crystal  symmetry  system  method  volume [Å³ per atom]
Zr₃MnAl₃Si₂  P-62m, No. 189  -  r2SCAN+rVV10  16.5
Ni₇Li₃  C2/m, No. 12  -  BEEF-vdW  11.2
In₃VO₇  R3m, No. 160  biaxially strained by +1% in the (0001) plane  HSE  15.0
Bi3SbO2S4  Cm  at 6 GPa  GGA-PBEsol  19.4